Calculated properties

Compound; Symmetry; Case; Method; Distance from the Pt atom to its nearest neighbour, P (charge +2) [Å]; Displacement of the Pt atom from the lattice site (charge +2) [Å]; Distance from the Pt atom to its nearest neighbour, P (charge +1) [Å]; Displacement of the Pt atom from the lattice site (charge +1) [Å]; Distance from the Pt atom to its nearest neighbour, P (charge 0) [Å]; Displacement of the Pt atom from the lattice site (charge 0) [Å]
InAl3P4; P-43m; Pt substituting for In, ordered alloy; HSE06; 2.32; 0.06; 2.33; 0.14; 2.33; 0.18